{"compound": "second intermediate in the aqueous cleavage of the Si-O bond of Si(OSiH3)2(CH3)-OSiH3 (a cluster model of a low-k organosilicate) by water", "system": "3 further explicit waters, in pure water, associative path; at this point: adduct", "method": "B3LYP-D4/C-PCM", "Si–O distance to the leaving group [angstrom]": 1.777}
{"compound": "*Ti(NH)Br → *Ti(NH) + *Br on the N/Ti-terminated TiN(100) facet", "method": "RPBE//rev-vdW-DF2", "remark": "the top lies below the separated reactants or products", "forward barrier E_a,fwd, referenced to the adsorbed reactant [eV]": 1.30}
{"compound": "conversion of surface-bound cyclo[C(CHCH2)CHCHCHCH] to cyclo[C(CHCH)CHCHCHCH] by O adatoms, with OH* as co-product, on Ni(111)", "method": "optB88-vdW//rev-vdW-DF2", "remark": "not checked against measurements", "reaction energy relative to isolated adsorbed species, without coadsorbate interactions [eV]": 0.24}
{"compound": "amorphous SiO2 slab bearing 4.1 surface Si-CH3 groups per nm²", "system": "inhibitor layer of aniline (bound by aniline → C6H6N* + H*, opening a bond of the surface), 1.45 nm² supercell", "method": "r²SCAN+rVV10", "remark": "this method missed its lab check on layers' densities and losses; one patch of a glass that a learned potential made; sensitive to the site; the slab may have a lower form; this layer may not form", "saturated surface coverage, with filling stopped when sites run out or the energy gain per further molecule is more than 1.2 eV below that of the first [molecules per nm²]": 2.8}
{"compound": "bimolecular gas-phase addition [Nb((CH3)3CN)(N(CH3)2)3] + SiH4 → [Nb((CH3)3CNH)(N(CH3)2)3(SiH3)]", "method": "ωB97X-D3(BJ)", "ΔS_r(T = 298 K, P = 1 bar) [J/(mol K)]": -149.7, "ΔZPE_rxn [kJ/mol]": 17.1}
{"compound": "vacancy-compensated Al-doped Pca2₁ HfO2, Al on 6.25% of cation sites and vacancies on 1.56% of O sites", "system": "Hf30Al2O63 SQS supercell, one configuration, matched to the polar phase's (001) plane at +1% biaxial strain, own lowest-energy orientation", "method": "DFT-LDA", "remark": "not checked against measurements", "ΔE vs. polar Pca21 film [meV per formula unit]": -4.9}
{"compound": "interlayer of chlorine (6.7 atoms/nm²) sandwiched between two (0001) surfaces of C40-type TaSi2", "system": "lower layer first, close-packed rows parallel", "method": "PBEsol + SOC + Landauer transport", "remark": "the same calculation in r2SCAN missed its lab check on sharp joins of pure metals; an idealized interface", "specific resistance (resistance × area) [fΩ m²]": 9.25, "mean electron reflectance [%]": 75.8, "Landauer conductance per unit area [×10¹⁵ S/m²]": 0.08194}
{"compound": "single Cr atom on a suspended 1T-PtSe2 monolayer containing a single Pt vacancy", "system": "adsorption minimum, atom coming from beneath the sheet", "method": "r²SCAN+rVV10", "remark": "the atom pulls one of the sheet's from its place", "Cr Bader charge [e]": 1.20, "Hirshfeld spin population of Cr, N↑ − N↓ [μ_B]": 3.00, "total magnetic moment [μ_B]": 2, "shortest Cr–Se distance d_min [angstrom]": 2.43}
{"compound": "clean Si0.5Ge0.5(001)-(2×1) strained to Si (−2.0%)", "system": "reaction C (adatom) + Si (top layer) → C (top layer) + Si (adatom) (an adatom's exchange into the top layer), 2.36 nm² surface cell", "method": "transition-state theory on rev-vdW-DF2//r²SCAN+rVV10", "remark": "not checked against measurements; one random arrangement of the alloy", "log10 of the rate constant in s⁻¹ at 400 °C": 6.2, "log10 of the rate constant in s⁻¹ at 600 °C": 7.8, "log10 of the rate constant in s⁻¹ at 800 °C": 8.8, "log10 of the rate constant in s⁻¹ at 1000 °C": 9.5}
{"compound": "amorphous In-Ga-Zn oxide (In:Ga:Zn = 1:1:2)", "system": "Zn atom (bonded to 5 O; 3.86 Å from the defect) at interstitial H (charge -1; as a hydroxyl; nearest metals Zn at 2.3 Å, Zn at 2.5 Å, Zn at 2.6 Å, In at 2.9 Å and Zn at 2.9 Å)", "method": "HSE06 on r²SCAN geometries", "remark": "such values missed their lab check; a learned potential made the glass; it may ionize in a larger cell; metals trap two of the electrons, and in HSE06 such forms are almost never as stable as charge +1; includes a lasting rearrangement of the glass", "electric quadrupole interaction constant C_Q(⁶⁷Zn) [MHz]": 27.0}
{"compound": "tetragonal PbZr0.5Ti0.5O3(001) thin film (space group P4mm) with copper (001) top and bottom electrodes shorted together", "system": "17 cation planes thick, ending in (Zr,Ti)O2, ordered alloy, fcc Cu strained to fit the film, abrupt single-domain model, at the interface that the polarization points away from", "method": "r²SCAN+rVV10", "remark": "not checked against measurements", "interlayer spacing between the last cation layer of the film and the first electrode layer [angstrom]": 2.36, "first-layer buckling of the electrode [angstrom]": 0.53, "total Bader charge in the interface-side half of the electrode slab [e/nm²]": 2.61, "Bader atomic charge averaged over the film's outermost O atoms [e]": -1.25, "maximum vertical offset Δz of the film's O from its outermost cations (positive toward the electrode) [angstrom]": 0.35}
{"compound": "MgIn", "space_group": "P4/mmm", "method": "r2SCAN meta-GGA", "remark": "not checked against measurements", "percentage Mg s character of the projected density of states at the Fermi level [%]": 17, "PDOS_Mg-p(E_F)/ΣPDOS(E_F) [%]": 7, "Mg-d fraction of the projected DOS at the Fermi energy [%]": 1, "percentage In s character of the projected density of states at the Fermi level [%]": 13, "PDOS_In-p(E_F)/ΣPDOS(E_F) [%]": 60, "In-d fraction of the projected DOS at the Fermi energy [%]": 1}